Formula  Space group  Case  Method  Remark  Result
AlN  F-43m  at 300 K  r2SCAN  -  cubic anharmonic force as a percentage of the harmonic force at classical thermal displacements 12; four-phonon share of heat-carrying phonon scattering in per cent 2; wave-like tunneling share of κL in percent 1
Cu₂BS₃  Cc  at a temperature of 600 K  r2SCAN  metallic, and in good metals electrons carry most of the heat; the lattice part leaves out scattering by electrons, so may be too high  phonon thermal conductivity in the a direction inside one 100 nm grain 2.6 W/(m·K); κL ∥ b (within one 100 nm grain) 2.4 W/(m·K); grain-interior phonon thermal conductivity parallel to c at 100 nm grain size 2.8 W/(m·K)
RuCoAcO₆  P312  -  r2SCAN+U  has imaginary modes; without LO-TO splitting  highest optical phonon frequency at Γ 716 1/cm
UMgBa₃S₆  R3̄c  -  r2SCAN+rVV10  without LO-TO splitting  highest optical phonon frequency at Γ 322 1/cm